PBEsol on rescaled r²SCAN geometries gives a free-standing 0.76 nm thick (111) film of CoSi (P213) (12 atomic layers, unlike faces with the top one Co-terminated and cut 0.71 Å above the next Si layer, with 3 O atoms/nm² adsorbed in an ordered layer on the top face, in a competing spin state with moments of up to 0.3 μB that sum to 1.05 μB) (remark: functionals differ widely on its moments) an energy per 25-atom cell relative to the spin state with moments of up to 0.29 μB summing to 1.53 μB of -0.001 eV.